Crystal & Space group & Functional & Remark & Pugh's ductility index (B/G) & Longitudinal wave velocity [km/s] & Transverse acoustic velocity [km/s] & Average sound speed v$_{avg}$ [km/s] & θ$_{Debye}$ [K] & Minimum lattice thermal conductivity [W/mK] \\
\hline
Pd$_3$Ag$_4$Bi & #139 & r2SCAN & metallic, and in good metals electrons carry most of the heat & 4.38 & 3.59 & 1.50 & 1.70 & 195 & 0.54 \\
Sr$_3$Mg$_2$Bi$_4$ & #12 & r2SCAN+rVV10 & metallic, and in good metals electrons carry most of the heat & 1.69 & 3.11 & 1.79 & 1.98 & 184 & 0.36 \\